Calculated properties

| Compound | Symmetry | System | Functional | Remark | Substitution energy E_sub [eV] |
|---|---|---|---|---|---|
| ordered W0.75Mo0.25SeTe | Pmm2, no. 25 | bismuth on the tellurium site (next to 1 Mo and 2 W), site fraction 1/8 | LAK | doubtful: it includes the strain energy of another functional's geometry | 1.76 |
| ordered GaP0.2As0.8 | I-4, no. 82 | tin on the gallium site (next to 3 As and 1 P), site fraction 1/15 | GGA-PBE | doubtful | 1.32 |
| β-silicon nitride | - | carbon on the nitrogen site (site 1 of 2), site fraction 1/24 | r²SCAN | - | 3.51 |
| ordered In0.25Ga0.75Se0.75S0.25 | P3m1, no. 156 | aluminum on the indium site, site fraction 1/4 | LDA | doubtful: it includes the strain energy of another functional's geometry | -0.73 |
| α′-InAg3 | Pm-3m, no. 221 | cadmium on the silver site, site fraction 1/24 | PET-OMat-S (machine-learned potential) | - | 0.11 |
| LiC6 | Cmmm, no. 65 | zinc on the lithium site, site fraction 1/4 | GGA-PBEsol | - | 3.25 |
| ordered Sn0.125Si0.375Ge0.5 | P1, no. 1 | carbon on the germanium site (site 1 of 4), site fraction 1/16 | PET-OMAD-S (machine-learned potential) | - | 1.55 |
| TaNbC2 | P-6m2 | O substituting for C (next to 3 Nb and 2 Ta), 1 in 16 | GGA-PBE | doubtful: it includes the strain energy of another functional's geometry | -1.91 |